First-principles data

At the HSE06+SOC level, conduction electrons in monoclinic LaP$_2$ (Cc, #9) shows a Seebeck coefficient (1e+18 cm⁻³ doping, 900 K) of -568 μV K⁻¹, a Seebeck coefficient (1e+19 cm⁻³ doping, 900 K) of -386 μV K⁻¹, a Seebeck coefficient (1e+20 cm⁻³ doping, 900 K) of -203 μV K⁻¹ and a Seebeck coefficient (1e+21 cm⁻³ doping, 900 K) of -75 μV K⁻¹.
At the r2SCAN+SOC level, conduction electrons in tetragonal LiBO$_2$ shows a Seebeck coefficient (1e+18 cm⁻³ doping, 900 K) of -556 μV K⁻¹, a Seebeck coefficient (1e+19 cm⁻³ doping, 900 K) of -359 μV K⁻¹ and a Seebeck coefficient (1e+20 cm⁻³ doping, 900 K) of -173 μV K⁻¹.
At the r2SCAN+SOC level, holes in the valence band of potassium zinc arsenide (K4ZnAs2) (R-3m) (remark: The undoped crystal's own electrons and holes change the coefficient by 10 μV/K or more up to 10¹⁸ per cm³ at 900 K, and the second set's often at heavier doping and lower temperature too. Those values hang on the gap, and on giving electrons and holes the same relaxation time. r2SCAN usually makes a gap too narrow. HSE06 gives these bands a gap of 1.41 eV) shows a Seebeck coefficient (1e+18 cm⁻³ doping, 900 K) of 311 μV K⁻¹, a Seebeck coefficient (1e+19 cm⁻³ doping, 900 K) of 609 μV K⁻¹, a Seebeck coefficient (1e+20 cm⁻³ doping, 900 K) of 417 μV K⁻¹ and a Seebeck coefficient (1e+21 cm⁻³ doping, 900 K) of 215 μV K⁻¹.
At the r2SCAN+SOC level, electrons in Cs2PaF7 (C2/c) (remark: The electrons are so heavy that they may hop rather than move in bands, which the calculation assumes) shows a Seebeck coefficient (1e+18 cm⁻³ doping, 900 K) of -911 μV K⁻¹, a Seebeck coefficient (1e+19 cm⁻³ doping, 900 K) of -713 μV K⁻¹, a Seebeck coefficient (1e+20 cm⁻³ doping, 900 K) of -515 μV K⁻¹ and a Seebeck coefficient (1e+21 cm⁻³ doping, 900 K) of -316 μV K⁻¹.
At the r2SCAN+SOC level, conduction electrons in monoclinic AlCuSeS (Cc, #9) shows a Seebeck coefficient (1e+18 cm⁻³ doping, 900 K) of -483 μV K⁻¹, a Seebeck coefficient (1e+19 cm⁻³ doping, 900 K) of -296 μV K⁻¹ and a Seebeck coefficient (1e+20 cm⁻³ doping, 900 K) of -171 μV K⁻¹.
At the HSE06+SOC level, electrons in Sr4SbNTe (Cmcm) shows a Seebeck coefficient (1e+18 cm⁻³ doping, 900 K) of -506 μV K⁻¹, a Seebeck coefficient (1e+19 cm⁻³ doping, 900 K) of -312 μV K⁻¹ and a Seebeck coefficient (1e+20 cm⁻³ doping, 900 K) of -136 μV K⁻¹.
At the r2SCAN+SOC level, hole transport in Sc$_2$CdS$_4$ thiospinel shows a Seebeck coefficient (1e+18 cm⁻³ doping, 900 K) of 727 μV K⁻¹, a Seebeck coefficient (1e+19 cm⁻³ doping, 900 K) of 531 μV K⁻¹, a Seebeck coefficient (1e+20 cm⁻³ doping, 900 K) of 334 μV K⁻¹ and a Seebeck coefficient (1e+21 cm⁻³ doping, 900 K) of 151 μV K⁻¹.
According to HSE06+SOC, conduction electrons in trigonal Bi$_2$YLi$_3$ (P$\bar{3}$m1, #164) has a Seebeck coefficient (1e+18 cm⁻³ doping, 900 K) of -24 μV K⁻¹, a Seebeck coefficient (1e+19 cm⁻³ doping, 900 K) of -26 μV K⁻¹, a Seebeck coefficient (1e+20 cm⁻³ doping, 900 K) of -44 μV K⁻¹ and a Seebeck coefficient (1e+21 cm⁻³ doping, 900 K) of -90 μV K⁻¹.
At the HSE06+SOC level, conduction electrons in monoclinic Li$_2$B$_2$Se$_5$ (C2/c, #15) shows a Seebeck coefficient (1e+18 cm⁻³ doping, 900 K) of -621 μV K⁻¹, a Seebeck coefficient (1e+19 cm⁻³ doping, 900 K) of -424 μV K⁻¹, a Seebeck coefficient (1e+20 cm⁻³ doping, 900 K) of -232 μV K⁻¹ and a Seebeck coefficient (1e+21 cm⁻³ doping, 900 K) of -74 μV K⁻¹.
At the r2SCAN+SOC level, conduction electrons in α-VLi$_7$N$_4$ shows a Seebeck coefficient (1e+18 cm⁻³ doping, 900 K) of -714 μV K⁻¹, a Seebeck coefficient (1e+19 cm⁻³ doping, 900 K) of -515 μV K⁻¹, a Seebeck coefficient (1e+20 cm⁻³ doping, 900 K) of -318 μV K⁻¹ and a Seebeck coefficient (1e+21 cm⁻³ doping, 900 K) of -135 μV K⁻¹.
According to r2SCAN+SOC, hole transport in pyrochlore Pt$_2$Tl$_2$O$_7$ (remark: The undoped crystal's own electrons and holes change the coefficient by 10 μV/K or more up to 10¹⁹ per cm³ at 900 K, and the second set's often at heavier doping and lower temperature too. Those values hang on the gap, and on giving electrons and holes the same relaxation time. r2SCAN usually makes a gap too narrow. HSE06 gives these bands a gap of 1.70 eV) has a Seebeck coefficient (1e+18 cm⁻³ doping, 900 K) of 137 μV K⁻¹, a Seebeck coefficient (1e+19 cm⁻³ doping, 900 K) of 495 μV K⁻¹, a Seebeck coefficient (1e+20 cm⁻³ doping, 900 K) of 314 μV K⁻¹ and a Seebeck coefficient (1e+21 cm⁻³ doping, 900 K) of 147 μV K⁻¹.
At the HSE06+SOC level, holes in 1T-SnSe2 (P-3m1) shows a Seebeck coefficient (1e+18 cm⁻³ doping, 900 K) of 646 μV K⁻¹, a Seebeck coefficient (1e+19 cm⁻³ doping, 900 K) of 575 μV K⁻¹, a Seebeck coefficient (1e+20 cm⁻³ doping, 900 K) of 379 μV K⁻¹ and a Seebeck coefficient (1e+21 cm⁻³ doping, 900 K) of 194 μV K⁻¹.
At the HSE06+SOC level, holes in Pb4Zr3TiO12 (P1) shows a Seebeck coefficient (1e+18 cm⁻³ doping, 900 K) of 698 μV K⁻¹, a Seebeck coefficient (1e+19 cm⁻³ doping, 900 K) of 500 μV K⁻¹, a Seebeck coefficient (1e+20 cm⁻³ doping, 900 K) of 303 μV K⁻¹ and a Seebeck coefficient (1e+21 cm⁻³ doping, 900 K) of 116 μV K⁻¹.
At the r2SCAN+SOC level, conduction electrons in tetragonal SnMg$_2$SiN$_4$ (I$\bar{4}$2m, #121) shows a Seebeck coefficient (1e+18 cm⁻³ doping, 900 K) of -465 μV K⁻¹, a Seebeck coefficient (1e+19 cm⁻³ doping, 900 K) of -271 μV K⁻¹ and a Seebeck coefficient (1e+20 cm⁻³ doping, 900 K) of -108 μV K⁻¹.
At the r2SCAN+SOC level, conduction electrons in monoclinic ScSe$_2$ (C2/m, #12) (remark: The undoped crystal's own electrons and holes change the coefficient by 10 μV/K or more up to 10¹⁹ per cm³ at 600 K and up to 10¹⁹ at 900 K, and the second set's often at heavier doping and lower temperature too. Those values hang on the gap, and on giving electrons and holes the same relaxation time. r2SCAN usually makes a gap too narrow. HSE06 gives these bands a gap of 0.87 eV) shows a Seebeck coefficient (1e+18 cm⁻³ doping, 900 K) of -21 μV K⁻¹, a Seebeck coefficient (1e+19 cm⁻³ doping, 900 K) of -166 μV K⁻¹, a Seebeck coefficient (1e+20 cm⁻³ doping, 900 K) of -237 μV K⁻¹ and a Seebeck coefficient (1e+21 cm⁻³ doping, 900 K) of -87 μV K⁻¹.
According to HSE06+SOC, hole transport in orthorhombic SrB$_4$O$_7$ (Pmn2$_1$, #31) has a Seebeck coefficient (1e+18 cm⁻³ doping, 900 K) of 846 μV K⁻¹, a Seebeck coefficient (1e+19 cm⁻³ doping, 900 K) of 647 μV K⁻¹, a Seebeck coefficient (1e+20 cm⁻³ doping, 900 K) of 449 μV K⁻¹ and a Seebeck coefficient (1e+21 cm⁻³ doping, 900 K) of 250 μV K⁻¹.